DFT results

1. gas-phase oxidative addition RhCp + CH4 → RhH(CH3)Cp: CCSD(T)//ωB97X-D3(BJ) (remark: the same calculation in ωB97M-V missed its lab check on activation energies; its basis overbinds saddles with such heavy atoms, so the barrier is probably too low) enthalpy of the singlet transition state for step 2 of 2 relative to the separated reactants at 298 K -16.2 kJ/mol
2. gas-phase HI activation by Mo(CO)5 through oxidative addition to yield MoHI(CO)5: r2SCAN-D4//ωB97X-D3(BJ) (remark: the same calculation in ωB97M-V missed its lab check on activation energies; part of the path wasn't followed, so the barrier may be higher; one step's saddle wasn't found in DFT) enthalpy of the singlet transition state for step 2 of 2 relative to the separated reactants at 298 K -67.7 kJ/mol
3. gas-phase formation of Hf(CH3)I3 and Al(CH3)2I from HfI4 and Al(CH3)3 via ligand exchange: ωB97M-V//ωB97X-D3(BJ) (remark: not checked against measurements; a lower saddle may exist; one step's saddle wasn't found in DFT) enthalpy of the singlet transition state for step 2 of 2 relative to the separated reactants at 298 K -3.2 kJ/mol
4. gas-phase silylation Ir(CH2CHCHCH2)Cp + SiH4 → Ir(CH2CHCHCH2)(SiH3) + CpH: ωB97M-V//ωB97X-D3(BJ) (remark: not checked against measurements) enthalpy of the singlet transition state for step 1 of 2 relative to the separated reactants at 298 K 112.8 kJ/mol
5. gas-phase reaction Hf(CH3O)(MeCp)2(CH3) + Si(NH2)4 → Hf(MeCp)2(CH3)(NH2) + Si(NH2)3(OCH3), second reactant: a molecular model of an amino group; surface modeled: silicon nitride: r2SCAN-D4//ωB97X-D3(BJ) (remark: not checked against measurements) enthalpy of the singlet transition state for step 1 of 2 relative to the separated reactants at 298 K 7.2 kJ/mol
6. reaction of TaCl5 with N2H4 to form Ta(NH2NH)Cl4 and HCl in the gas phase: CCSD(T)//ωB97X-D3(BJ) (remark: the same calculation in ωB97M-V missed its lab check on activation energies; its basis overbinds saddles with such heavy atoms, so the barrier is probably too low) enthalpy of the singlet transition state for step 1 of 2 relative to the separated reactants at 298 K -8.6 kJ/mol
7. gas-phase ligand exchange Cu(iPr-amd) + SiH3N(CH3)2 → Cu(N(CH3)2) + SiH3N(C(CH3)(NCH(CH3)2))(CH(CH3)2), iPr-amd: N,N'-diisopropylacetamidinate: ωB97M-V//ωB97X-D3(BJ) (remark: not checked against measurements) enthalpy of the singlet transition state for step 1 of 2 relative to the separated reactants at 298 K -66.1 kJ/mol
8. gas-phase formation of SiHCl3 and Al(CH3)2Cl from SiCl4 and AlH(CH3)2 via ligand exchange: PW6B95-D3(BJ)//ωB97X-D3(BJ) (remark: not checked against measurements) enthalpy of the singlet transition state for step 1 of 2 relative to the separated reactants at 298 K -7.3 kJ/mol
9. gas-phase ligand exchange Rh(C2H4)2(acac) + Al(CH3)3 → Rh(C2H4)2(CH3) + Al(acac)(CH3)2, acac: acetylacetonate: PBE0-D3(BJ)//ωB97X-D3(BJ) (remark: not checked against measurements; one step's saddle wasn't found in DFT; a far lower saddle may exist) enthalpy of the singlet transition state for step 2 of 2 relative to the separated reactants at 298 K -70.0 kJ/mol
10. the gas-phase protolysis Mo(CH2CHCH2)Cp(CO)2 + HI → MoCpI(CO)2 + CH3CHCH2: PW6B95-D3(BJ)//ωB97X-D3(BJ) (remark: the same calculation in ωB97M-V missed its lab check on activation energies; DFT didn't confirm the whole path; part of the path wasn't followed, so the barrier may be higher) ΔH‡(298 K) from separated reactants on the singlet surface 50.3 kJ/mol
11. the gas-phase ligand exchange Ru(C2H5)Cp(CO)2 + AlH3 → RuH(C2H5)(CO)2 + AlH2Cp: r2SCAN-D4//ωB97X-D3(BJ) (remark: not checked against measurements) enthalpy of the singlet transition state for step 1 of 2 relative to the separated reactants at 298 K 35.3 kJ/mol
12. homogeneous gas reaction of PtCl2(CO) with N2O yielding PtOCl2(CO) and N2 by transfer of an oxygen atom: CCSD(T)//ωB97X-D3(BJ) (remark: the same calculation in ωB97M-V missed its lab check on activation energies; a large T1 diagnostic; strong spin-orbit coupling is left out; its basis overbinds saddles with such heavy atoms, so the barrier is probably too low) H(TS) − H(separated reactants) at 298 K for triplet step 2 of 2 186.7 kJ/mol
13. gas-phase H2 activation by Co(CH2CHCH2)(CO)2 through oxidative addition to yield CoH2(CH2CHCH2)(CO)2: PW6B95-D3(BJ)//ωB97X-D3(BJ) (remark: the same calculation in ωB97M-V missed its lab check on activation energies) enthalpy of the singlet transition state for step 2 of 2 relative to the separated reactants at 298 K 42.2 kJ/mol
14. gas-phase formation of MoHBr3 and AlH2Br from MoBr4 and AlH3 via ligand exchange: PW6B95-D3(BJ)//ωB97X-D3(BJ) (remark: not checked against measurements; the saddle lies below the separated products; part of the path wasn't followed, so the barrier may be higher) transition-state enthalpy at 298 K (relative to the separated reactants, triplet path) -68.6 kJ/mol
15. the gas-phase ligand exchange RuCl2(CO)3 + BH3 → RuHCl(CO)3 + BH2Cl: CCSD(T)//ωB97X-D3(BJ) (remark: not checked against measurements; its basis overbinds saddles with such heavy atoms, so the barrier is probably too low) enthalpy of the singlet transition state for step 2 of 2 relative to the separated reactants at 298 K -108.9 kJ/mol
16. gas-phase formation of RhCl(CO)2 and SiH2ClCH2CHCH2 from Rh(CH2CHCH2)(CO)2 and SiH2Cl2 via ligand exchange: PBE0-D3(BJ)//ωB97X-D3(BJ) (remark: not checked against measurements) enthalpy of the singlet transition state for step 2 of 2 relative to the separated reactants at 298 K 87.1 kJ/mol
17. gas-phase protolysis MoH2Cp2 + N2H4 → MoH(NH2NH)Cp2 + H2: ωB97M-V//ωB97X-D3(BJ) (remark: this method missed its lab check on activation energies; one step's saddle wasn't found in DFT) enthalpy of the singlet transition state for step 1 of 2 relative to the separated reactants at 298 K 257.0 kJ/mol
18. gas-phase protolysis Pt(MeCp)(CH3)3 + HI → Pt(MeCp)(CH3)2I + CH4: PW6B95-D3(BJ)//ωB97X-D3(BJ) (remark: the same calculation in ωB97M-V missed its lab check on activation energies) enthalpy of the singlet transition state for step 1 of 2 relative to the separated reactants at 298 K 75.9 kJ/mol
19. gas-phase formation of WClF5 and BCl2F from WF6 and BCl3 via ligand exchange: r2SCAN-D4//ωB97X-D3(BJ) (remark: not checked against measurements) enthalpy of the singlet transition state for step 1 of 2 relative to the separated reactants at 298 K 74.7 kJ/mol
20. gas-phase ligand exchange Pt(MeCp)(CH3)3 + AlH3 → PtH(CH3)3 + AlH2(MeCp): ωB97M-V//ωB97X-D3(BJ) (remark: not checked against measurements) enthalpy of the singlet transition state for step 1 of 2 relative to the separated reactants at 298 K 7.5 kJ/mol
21. gas-phase formation of MoF5I and AlFI2 from MoF6 and AlI3 via ligand exchange: PBE0-D3(BJ)//ωB97X-D3(BJ) (ωB97X-V for some structures) (remark: not checked against measurements) enthalpy of the singlet transition state for step 1 of 2 relative to the separated reactants at 298 K -15.3 kJ/mol
22. gas-phase ligand exchange Ni(acac)2 + BH3 → NiH(acac) + BH2OC(CH3)(CHC(CH3)(O)), acac: acetylacetonate: PW6B95-D3(BJ)//ωB97X-D3(BJ) (remark: not checked against measurements; a ground state's spin is unsure) H(TS) − H(separated reactants) at 298 K for triplet step 2 of 2 24.8 kJ/mol
23. gas-phase oxidative addition Ir(MeCp) + CH4 → IrH(MeCp)(CH3): CCSD(T)//ωB97X-D3(BJ) (remark: the same calculation in ωB97M-V missed its lab check on activation energies; a lower saddle may exist; one step's saddle wasn't found in DFT; strong spin-orbit coupling is left out; its basis overbinds saddles with such heavy atoms, so the barrier is probably too low) enthalpy of the singlet transition state for step 2 of 2 relative to the separated reactants at 298 K -65.3 kJ/mol
24. gas-phase reaction Al(CH3CH(CH3)O)(CH3)2 + Si(NH2)4 → Al(CH3)2(NH2) + Si(NH2)3(OCH(CH3)2), second reactant: a molecular model of an amino group; surface modeled: silicon nitride: ωB97M-V//ωB97X-D3(BJ) (remark: not checked against measurements) enthalpy of the singlet transition state for step 2 of 2 relative to the separated reactants at 298 K -78.6 kJ/mol
25. gas-phase formation of MoO2BrCl and BBrCl2 from MoO2Br2 and BCl3 via ligand exchange: CCSD(T)//ωB97X-D3(BJ) (remark: not checked against measurements; its basis overbinds saddles with such heavy atoms, so the barrier is probably too low) enthalpy of the singlet transition state for step 1 of 2 relative to the separated reactants at 298 K 32.7 kJ/mol
26. gas-phase reaction WCl5 + Si(OCH3)(OSiH3)3 → W(OSi(OSiH3)3)Cl4 + CH3Cl, second reactant: a molecular model of a methoxy group; surface modeled: silica: r2SCAN-D4//ωB97X-D3(BJ) (remark: not checked against measurements; strong spin-orbit coupling is left out) transition-state enthalpy at 298 K (relative to the separated reactants, doublet path, step 2 of 2) 10.0 kJ/mol
27. the gas-phase protolysis Ni(acac)2 + N2H4 → Ni(NH2NH)(acac) + Hacac, Hacac: acetylacetone (enol), acac: acetylacetonate: ωB97M-V//ωB97X-D3(BJ) (ωB97X-V for some structures) (remark: this method missed its lab check on activation energies; a ground state's spin is unsure; spin-contaminated) enthalpy of the singlet transition state for step 2 of 2 relative to the separated reactants at 298 K 50.6 kJ/mol
28. gas-phase reaction HfCp2Cl2 + HOSiH2OSiH2OH → Hf(OSiH2OSiH2OH)CpCl2 + CpH, path: direct proton transfer from the second OH; second reactant: a molecular model of a pair of neighbouring silanols; surface modeled: silica: ωB97M-V//ωB97X-D3(BJ) (remark: not checked against measurements; part of the path wasn't followed, so the barrier may be higher; a far lower saddle may exist) enthalpy of the singlet transition state for step 1 of 2 relative to the separated reactants at 298 K 35.6 kJ/mol
29. the gas-phase reaction Hf(CH3O)3Cp + HOSiH2OSiH2OH → Hf(OSiH2OSiH2OH)(CH3O)3 + CpH, path: direct proton transfer from the second OH; second reactant: a molecular model of a pair of neighbouring silanols; surface modeled: silica: ωB97M-V//ωB97X-D3(BJ) (remark: not checked against measurements) enthalpy of the singlet transition state for step 1 of 2 relative to the separated reactants at 298 K -9.7 kJ/mol
30. abstraction CoCl2(g) + CH3(g) → CoCl(g) + CH3Cl(g): CCSD(T)//ωB97X-D3(BJ) (remark: the same calculation in ωB97M-V missed its lab check on activation energies; the saddle lies below the separated products; part of the path wasn't followed, so the barrier may be higher; its basis overbinds saddles with such heavy atoms, so the barrier is probably too low) transition-state enthalpy at 298 K (relative to the separated reactants, triplet path) -0.6 kJ/mol
31. the gas-phase silylation IrCl(CO)3 + SiH4 → Ir(SiH3)(CO)3 + HCl: PBE0-D3(BJ)//ωB97X-D3(BJ) (remark: not checked against measurements) enthalpy of the singlet transition state for step 1 of 2 relative to the separated reactants at 298 K 27.9 kJ/mol
32. gas-phase H2 activation by Co(CO)3 through oxidative addition to yield CoH2(CO)3: ωB97M-V//ωB97X-D3(BJ) (remark: this method missed its lab check on activation energies; a lower saddle may exist) transition-state enthalpy at 298 K (relative to the separated reactants, doublet path, step 2 of 2) 29.3 kJ/mol